DFT results

## MgCN₂ (I4̄2d)
r2SCAN+rVV10 results
E_f: -0.69 eV/atom
measured: MgCN2 (R-3m): formation enthalpy -60.3 kcal/mol (298 K)

## Li₂SrCr₂Se₅ (C2/m)
DFT (r2SCAN) results
E_f: -1.28 eV/atom

## MgHf₂Ta₂C₂ (I4/mmm)
DFT (r2SCAN) results
E_f: -0.60 eV/atom

## Co₂PdTa₄Se₁₂ (C2/m)
r2SCAN+rVV10 results
E_f: -0.77 eV/atom

## CuOsO₃ (R3̄c)
hybrid DFT (HSE06) results
E_f: -0.69 eV/atom

## Cu₃ScO₃ (Pccm)
DFT (r2SCAN) results
E_f: -1.61 eV/atom

## RhInSb2 (Cmce)
r2SCAN+rVV10 results
E_f: -0.31 eV/atom

## Ba₃IrO₅ (P4bm)
DFT (r2SCAN) results
E_f: -2.29 eV/atom